Computed values

## free-standing (110) slab of tetragonal (P42/nmc) ZrO$_{2}$ with 6 cation layers, Miller indices based on a 3.6 × 3.6 × 5.2 Å unit cell, each surface carrying 2 extra O in peroxide form per 26 Å² cell
r2SCAN+rVV10 results
remark: not checked against measurements; the bare film is only metastable; it may have no barrier to the lower form; only metastable
energy of the peroxide-bearing film minus that of the bare film and the O$_{2}$ consumed, per added O: -0.158 eV
ionization potential change ΔI compared with the bare slab (bulk valence band top to vacuum level, both faces averaged): 0.34 eV

## free-standing (001) slab of tetragonal (P42/nmc) Hf$_{0.5}$Zr$_{0.5}$O$_{2}$ with 6 cation layers, indices based on a 3.6 × 3.6 × 5.2 Å unit cell, alternating Hf/Zr layers, 1 substitution(s) of 2 F for one O per 26 Å² on each side
r2SCAN+rVV10 results
remark: not checked against measurements; the film left that phase as it relaxed, and what it became depends on the search; the bare film is only metastable
reaction energy relative to the bare film per O replaced by 2 F, consuming HF and releasing H$_{2}$O (negative if favorable): -2.931 eV